HSE06 gives Bi2MgSnO6 [R3, No. 146] a calculated direct gap Eg^dir of 4.48 eV. HSE06 predicts that Ba4Pt3O9 [P1] has a calculated direct gap Eg^dir of 3.49 eV. HSE06 gives SrLu2S4 [Pnma] a calculated direct gap Eg^dir of 2.67 eV. HSE06+D3 gives KCrO3F [P1, No. 1] a calculated direct gap Eg^dir of 4.45 eV, a ρ of 2.75 g/cm^3 and a decomposition energy ΔEd (compound minus competing phases) of 96 meV/atom. Experiment gives KCrO3F (tetragonal, I41/a) a density of 2.66 g/cm³ (single crystal).